DFT results

LAK on r2SCAN geometries gives an In atom (neighbours O at 2.09, 2.19, 2.20 and 2.34 Å; H at 2.02 Å; nearest metal Ga at 3.07 Å; 2.02 Å from the defect) with the most spin in its sphere at an O vacancy with one H 4.1 Å away (charge 0; as H on metal; the missing O was bonded to 1 In, 1 Ga and 1 Zn; the metals nearest to the vacant site are In at 2.2 Å, Zn at 2.3 Å, In at 2.5 Å, Zn at 2.5 Å and Zn at 3.2 Å) in InGaZnO₄ (amorphous, quench rate = 3 K/ps) (remark: not checked against measurements; a learned potential made the glass; the structure isn't a minimum in HSE06; it may ionize in a larger cell; the isotropic part lacks core polarization; this form is never the stable one in HSE06) an isotropic hyperfine interaction with the indium-115 nucleus of 2210 MHz, a principal value of A(¹¹⁵In) with the smallest magnitude of 2151 MHz, a ¹¹⁵In HFCC (intermediate-magnitude principal component) of 2154 MHz and a largest-magnitude eigenvalue of the In-115 hyperfine matrix of 2324 MHz.